## Ba4Zr3TiO12 (Im-3m)
PBE results
remark: doubtful: it includes the strain energy of another functional's geometry
enthalpy of mixing ΔH<sub>mix</sub> from the Pm-3m end members BaTiO<sub>3</sub> and BaZrO<sub>3</sub>: 7.006 meV atom⁻¹

## ordered BaZr<sub>0.5</sub>Ti<sub>0.5</sub>O<sub>3</sub> (Fm-3m, cubic)
SevenNet-0 (machine-learned potential) results
enthalpy of mixing ΔH<sub>mix</sub> from the Pm-3m end members BaTiO<sub>3</sub> and BaZrO<sub>3</sub>: -3.606 meV atom⁻¹